Simulation summary

r2SCAN+rVV10 run on Si(100)-(2×1), with one H on each dimer atom, band of the symmetric C-H stretch of CH2 bonded to two C (mixed with the symmetric C-H stretch of CH2 bonded to C and Si; one mode per cell) at the reacting site after the step Si-H* + Si(nPr)(OMe)3 → Si-Si(nPr)(OMe)2* + MeOH, 1.2 nm² cell (remark: not checked against measurements; this method's intensities are noisy on Si and Ge, and weak ones by twofold or more; the product may have lower forms) finished: infrared intensity (per cell, field normal to the surface) = 12 km/mol
GGA-PBEsol run on α-quartz SiO2(10-10) with 7.6 vicinal silanols per nm², band of the torsion of OH bonded to Si (mixed with the motion of the slab's own bonds; skeletal bend at Si bonded to four O; 5 modes per cell), 1.3 nm² cell (remark: not checked against measurements; less sure, as it couples to atoms that were held) finished: infrared intensity (per cell, field normal to the surface) = 26 km/mol
GGA-PBEsol run on β-phase Si3N4 (0001) surface with areal densities of 6.0 NH2/nm² and 6.0 NH/nm², band of the bend of NH bonded to Hf and Si (one mode per cell) at the reacting site after the step N-H* + Hf(NEtMe)4 → N-Hf(NEtMe)3* + HNEtMe, 1.5 nm² cell (remark: not checked against measurements; the product may have lower forms) finished: infrared intensity (per cell, field normal to the surface) = 120 km/mol
rev-vdW-DF2 run on hydroxylated α-Al2O3(0001), with 15.3 bridging OH per nm², band of the O-H stretch of hydrogen-bonded OH bonded to two Al and Mo (the lower in wavenumber of 2 such; one mode per cell) at the reacting site after the step O-H* + MoOCl4 → O-MoOCl3* + HCl, 1.4 nm² cell (remark: not checked against measurements; the product may have lower forms) finished: infrared intensity (per cell, field normal to the surface) = 3.5 km/mol
GGA-PBEsol run on clean Si0.5Ge0.5(001)-2×1, band of the bend of SiH bonded to two Ge and Si (2 modes per cell) at the reacting site after the step GeH4(g) → GeH3* + H* (at the two atoms of one dimer (bare Si and bare Si)), 2.5 nm² cell (remark: not checked against measurements; the product may have lower forms) finished: infrared intensity (per cell, field normal to the surface) = 0.3 km/mol
r2SCAN+rVV10 run on AlN(10-10) with NH2 and H coadsorbed one per site on all first-layer Al and N atoms respectively, band of the rock of NH2 bonded to Al (mixed with the rock of CH3 bonded to Si; one mode per cell) at the reacting site after the step N-H* + SiMe3(NMe2) → N-SiMe3* + HNMe2, 0.9 nm² cell (remark: not checked against measurements; the product may have lower forms) finished: infrared intensity (per cell, field normal to the surface) = 0.1 km/mol
GGA-PBEsol run on hydroxylated (001) surface of monoclinic HfO2 with 7.6 bridging OH groups per nm², band of the bend of OH bonded to two Hf (the 3rd highest in wavenumber of 5 such; 4 modes per cell) at the reacting site after the step O-H* + HfCl4 → O-HfCl3* + HCl, 1.1 nm² cell (remark: not checked against measurements; the product may have lower forms) finished: infrared intensity (per cell, field normal to the surface) = 20 km/mol
GGA-PBEsol run on diamond (111) face with all top-layer carbon atoms singly terminated by hydrogen, band of the antisymmetric Hf-Cl stretch of Cl bonded to Hf (2 modes per cell) at the reacting site after the step C-H* + HfCl4 → C-HfCl3* + HCl, 0.9 nm² cell (remark: not checked against measurements; the product may have lower forms; rough, from few k-points) finished: infrared intensity (per cell, summed over both in-plane directions) = 200 km/mol